Crystal; Space group; Case; Functional; Remark; Result
RhCa2; #225; (111) surface, 11.8 Å thick layer; HSEsol; -; electronic DOS in a window of about ±0.2 eV centered on the Fermi energy 0.698 states/eV per atom
TaZrC2; #129; (100) surface, 6.4 Å thick layer; r2SCAN+SOC; doubtful; electronic DOS in a window of about ±0.2 eV centered on the Fermi energy 0.485 states/eV per atom
Ga3Pd2Ca3Ge; #189; (10-10) surface, 6.3 Å thick layer; r²SCAN; -; electronic DOS in a window of about ±0.2 eV centered on the Fermi energy 0.333 states/eV per atom
Zr2AuGe2; P4/mbm; (100) surface, 10.2 Å film; r2SCAN+SOC; -; electronic DOS in a window of about ±0.2 eV centered on the Fermi energy 0.632 states/eV per atom
fluorite-type Sn2Pt; #225; (311) surface, 9.7 Å thick layer; LDA; -; electronic DOS in a window of about ±0.2 eV centered on the Fermi energy 0.426 states/eV per atom
Mg2BaGe2; #139; -; HSE06; -; electronic DOS in a window of about ±0.2 eV centered on the Fermi energy 0.174 states/eV per atom
Au2Al; Cmc21; (010) surface, 13.3 Å film; HISS; -; electronic DOS in a window of about ±0.2 eV centered on the Fermi energy 0.223 states/eV per atom
Ni2PtRu; #119; (100) surface, 7.3 Å thick layer; HSE06; -; electronic DOS in a window of about ±0.2 eV centered on the Fermi energy 0.861 states/eV per atom
Zr5C4; #166; -; PBEsol; -; "electronic DOS in a window of about ±0.2 eV centered on the Fermi energy 0.413 states/eV per atom; Hill-averaged shear modulus G_H 40.51 GPa; Young's modulus (Voigt–Reuss–Hill average) 112.9 GPa; elastic stiffness constant C11 364.9 GPa; elastic stiffness constant C12 110.9 GPa; elastic stiffness constant C13 87.92 GPa"
Cu8P; #139; -; r2SCAN+D3(BJ); -; electronic DOS in a window of about ±0.2 eV centered on the Fermi energy 0.303 states/eV per atom
NbZrCGe; #164; (11-20) surface, 4.9 Å thick layer; PBEsol; -; electronic DOS in a window of about ±0.2 eV centered on the Fermi energy 0.795 states/eV per atom
NbCo5; Cmmm; (100) surface, 3.6 Å film; HSE06; -; "electronic DOS in a window of about ±0.2 eV centered on the Fermi energy 0.326 states/eV per atom; spin polarization P close to the Fermi level 0.99 %; largest atomic spin magnetic moment 2.058 μB"